compound	space group	system	method	bulk value of the shortest S bond length [angstrom]	net charge on the sulfur atom from Löwdin population analysis, in the bulk [e]
Ta	Im-3m	interstitial S at the ⟨100⟩ edge dislocation, Burgers vector ⟨100⟩, line along ⟨011⟩, glide plane (011), one defect per 9.3 Å of line	PBEsol	2.23	0.29